First-principles data

Calculations on gaseous Sc(NCO)3⁻ (doublet, anion of: tris(isocyanato)scandium) with ωB97X-D3(BJ) yield a Hirshfeld charge on the Sc atom of 0.52 e, a Hirshfeld charge on each isocyanato ligand of -0.51 e, a Hirshfeld spin population on the Sc atom of 0.92 and a Hirshfeld spin population on each isocyanato ligand of 0.03.
With ωB97X-D3(BJ), we obtain for gaseous ScHEt2⁺ (doublet, cation of: diethylhydridoscandium) a Hirshfeld charge on the Sc atom of 0.68 e, a Hirshfeld charge on the lone H on the central Sc of -0.19 e, a least positive Hirshfeld charge on one ethyl ligand of 0.07 e, a most positive Hirshfeld charge on one ethyl ligand of 0.44 e, a Hirshfeld spin population on the Sc atom of 0.14 and a Hirshfeld spin population on the lone H on the central Sc of 0.01.